Calculated properties

According to r2SCAN+U and HSE06, AlTiO₃ in P1 (remark: signs depend on the cell's orientation) has a piezoelectric charge coefficient d11 of -2.1 pC/N, a piezoelectric charge coefficient d12 of -0.2 pC/N, a piezoelectric charge coefficient d13 of 0.8 pC/N, a piezoelectric charge coefficient d14 of -4.0 pC/N, a piezoelectric charge coefficient d15 of -1.0 pC/N and a piezoelectric charge coefficient d16 of -0.5 pC/N. According to HSE06 with spin–orbit coupling, valence-band holes in Mg₃ZnO₄ in Pmmm has a thermoelectric power at 900 K and a carrier density of 1e+18 cm⁻³ of 793 uV/K, a thermoelectric power at 900 K and a carrier density of 1e+19 cm⁻³ of 594 uV/K, a thermoelectric power at 900 K and a carrier density of 1e+20 cm⁻³ of 397 uV/K and a thermoelectric power at 900 K and a carrier density of 1e+21 cm⁻³ of 210 uV/K.